Calculated properties

1. Mg$_{2}$PdCuGe$_{2}$ in Ibam: r2SCAN orbital-resolved DOS at E$_{F}$ for Pd 4d (eV⁻¹ per Pd atom) 0.36, orbital-resolved DOS at E$_{F}$ for Cu 3d (eV⁻¹ per Cu atom) 0.13, orbital-resolved DOS at E$_{F}$ for Ge 4s (eV⁻¹ per Ge atom) 0.039, orbital-resolved DOS at E$_{F}$ for Ge 4p (eV⁻¹ per Ge atom) 0.66